According to DD-RSH-CAM, hexagonal MoS₂ in P6̄m2, hexagonal (-1.5% biaxial strain in the (0001) plane) has a computed energy gap of 1.75 eV.